Calculated properties

BaYLiSe3 (space group P21/m) was studied in PET-OMAD-S (machine-learned potential), where its heat of formation equals -1.8 eV/atom.
Within DFT (LDA), RbKScSbTe4 (space group P2/m) is found to have a heat of formation of -0.9 eV/atom.
Cu2SiGeO6 (space group Pmm2, #25) was studied in rev-vdW-DF2, where its heat of formation equals -1.6 eV/atom.
Within DFT (PBEsol), TiCoAl2 (space group R-3m, #166) is found to have a heat of formation of -0.2 eV/atom.